{"formula": "AlGa3CO4", "sg": "#9", "xc": "DFT-LDA", "remark": "doubtful: it includes the strain energy of another functional's geometry", "ΔE_mix vs. Cmc21 Al4CO4 and Cmc21 Ga4CO4 [meV atom⁻¹]": 5.346}